HSE06 on r2SCAN geometries predicts that a Ga atom (bonded to 4 O; 3.67 Å from the defect) at an O vacancy (charge +2; the missing O was bonded to 2 In, 1 Ga and 1 Zn; nearest metals Zn at 1.9 Å, Ga at 2.0 Å, In at 2.3 Å, In at 3.1 Å and In at 3.6 Å) in low-density amorphous InGaZnO4 (5.24 g/cm³) (remark: such values missed their lab check; a learned potential made the glass; includes a lasting rearrangement of the glass) has a ⁷¹Ga quadrupolar coupling constant C_Q of 19.5 MHz.